DFT results

Formula, Symmetry, Method, Remark, Formation enthalpy [eV/atom]
FeAg3, Pm-3m, AM05, not the ground state; doubtful: it includes the strain energy of another functional's geometry, 0.4
SnB3, R-3m, r2SCAN meta-GGA, -, 0.6
WMoCGe, P3m1, DFT-LDA, -, 0.0
Hf4CN3, Pm-3m, DFT (PBEsol), -, -1.8